First-principles data

crystal; symmetry; system; method; result; lab value
Co3Se4; -; (001)-oriented film, about 11 Å thick; PBEsol; "unit cell dimension a 3.518 Å; lattice parameter b 11.53 Å; average nearest-neighbour interatomic distance 2.270 Å; distance between the outermost atomic planes 9.827 Å"; -
Cu2AlGaSe4; I-4; Bi_Se, 1 in 16; PBE; "unit cell dimension a 5.678 Å; lattice constant c 11.37 Å; average nearest-neighbor distance at the 4-coordinate dopant site 2.661 Å; lattice volume change on a per-atom basis 2.155 %"; -
ZrTiSe4; P2/m; under +2.4% of biaxial strain in the (100) plane; PBE+D3(BJ); "unit cell dimension a 5.855 Å; lattice parameter b 3.700 Å; lattice constant c 6.415 Å"; -
Hf2Ti2CN3; R3m; -; PBEsol; "unit cell dimension a 3.110 Å; lattice constant c 30.26 Å"; -
Ge2STe; Cm; In_Ge (site 1 of 2), 1 in 18; PBEsol; "unit cell dimension a 7.152 Å; lattice parameter b 3.969 Å; lattice constant c 6.873 Å; average nearest-neighbor distance at the 6-coordinate dopant site 2.918 Å; lattice volume change on a per-atom basis -0.171 %"; -
wurtzite SiGe; -; -; PBE; "unit cell dimension a 3.953 Å; lattice constant c 6.527 Å"; -
CaPd5; P6/mmm; Ag substituting for Pd (8-fold site), 1 in 30; PBEsol; "unit cell dimension a 5.255 Å; lattice constant c 4.406 Å; average nearest-neighbor distance at the 8-coordinate dopant site 2.687 Å; lattice volume change on a per-atom basis 0.485 %"; -
Ta2WMoC4; C2; N_C (next to 2 Mo, 3 Ta and 1 W), 1 in 12; r2SCAN; "unit cell dimension a 5.702 Å; lattice parameter b 10.29 Å; lattice constant c 2.965 Å; average nearest-neighbor distance at the 6-coordinate dopant site 2.234 Å; lattice volume change on a per-atom basis -0.524 %"; -
Zr3Al; -; (0001)-oriented film, about 10 Å thick; PBEsol; "unit cell dimension a 6.123 Å; average nearest-neighbour interatomic distance 2.962 Å; distance between the outermost atomic planes 7.445 Å"; -
rock-salt SrS; Fm-3m; I substituting for S, 1 in 16; PBEsol; "unit cell dimension a 6.007 Å; average nearest-neighbor distance at the 6-coordinate dopant site 3.182 Å; lattice volume change on a per-atom basis 1.488 %"; -
Sn3SiGe4; Cm; Al_Sn (site 1 of 3), 1 in 12; PBE; "unit cell dimension a 15.66 Å; lattice parameter b 4.271 Å; lattice constant c 7.360 Å; average nearest-neighbor distance at the 4-coordinate dopant site 2.551 Å; lattice volume change on a per-atom basis -1.597 %"; -
NaBiS2; R-3m; -; PBEsol; "unit cell dimension a 4.013 Å; lattice constant c 20.16 Å"; -
PbB2SiO6; R-3; Sb substituting for Pb, 1 in 4; PBE; "unit cell dimension a 4.716 Å; lattice constant c 16.69 Å; average nearest-neighbor distance at the 6-coordinate dopant site 2.579 Å; lattice volume change on a per-atom basis 0.027 %"; -
PtNi2; P-3m1; under -3% of biaxial strain in the (0001) plane ({111} on the underlying cubic axes); PBEsol; "unit cell dimension a 2.550 Å; lattice constant c 6.291 Å"; -
Hf3TiN4; Pmmm; Nb substituting for Hf (site 1 of 2), 1 in 12; r2SCAN; "unit cell dimension a 3.154 Å; lattice parameter b 4.449 Å; lattice constant c 6.296 Å; average nearest-neighbor distance at the 6-coordinate dopant site 2.265 Å; lattice volume change on a per-atom basis -0.377 %"; -
Sb2AsPF; C2/m; -; PBE; "unit cell dimension a 11.40 Å; lattice parameter b 3.942 Å; lattice constant c 11.90 Å; volumetric mass density 5.034 g cm⁻³; average nearest-neighbour interatomic distance 2.362 Å; angle β between the conventional lattice vectors a and c 114.6 deg"; -
PbSnSSe; Pmm2; P_S, 25% P; PBEsol; "unit cell dimension a 4.139 Å; lattice parameter b 5.881 Å; lattice constant c 4.279 Å; average nearest-neighbor distance at the 6-coordinate dopant site 2.909 Å; lattice volume change on a per-atom basis -1.880 %"; -
Cd3ZnSe4; P3m1; -; PBEsol; "unit cell dimension a 4.207 Å; lattice constant c 13.86 Å"; -
Cd2SSe; P3m1; Ga substituting for Cd (next to 1 S and 3 Se), 1 in 18; PBEsol; "unit cell dimension a 4.212 Å; lattice constant c 6.895 Å; average nearest-neighbor distance at the 4-coordinate dopant site 2.433 Å; lattice volume change on a per-atom basis -0.197 %"; -
WMoS2Te2; P-6m2; -; rev-vdW-DF2; "unit cell dimension a 3.336 Å; lattice constant c 13.30 Å"; -
SnHgSe2; Cm; -; PBE+D3(BJ); "unit cell dimension a 11.74 Å; lattice parameter b 4.118 Å; lattice constant c 4.634 Å; volumetric mass density 7.533 g cm⁻³; average nearest-neighbour interatomic distance 2.664 Å; angle β between the conventional lattice vectors a and c 110.1 deg"; -
YIn2Cu3O6; C2/m; -; PBEsol; "unit cell dimension a 5.839 Å; lattice parameter b 10.11 Å; lattice constant c 6.051 Å; volumetric mass density 5.945 g cm⁻³; average nearest-neighbour interatomic distance 1.914 Å; angle β between the conventional lattice vectors a and c 108.8 deg"; -
InAlO3; R3c; -; LDA; "unit cell dimension a 5.110 Å; lattice constant c 13.21 Å; volumetric mass density 6.332 g cm⁻³; average nearest-neighbour interatomic distance 1.920 Å; minimum interatomic distance 1.878 Å"; -
LiAlO2; P41212; -; PBEsol; "unit cell dimension a 5.173 Å; lattice constant c 6.265 Å; volumetric mass density 2.611 g cm⁻³; average nearest-neighbour interatomic distance 1.807 Å; minimum interatomic distance 1.762 Å"; a = 5.169, c = 6.268 Å (γ, tetragonal), density 2.615 g/cm³ (γ)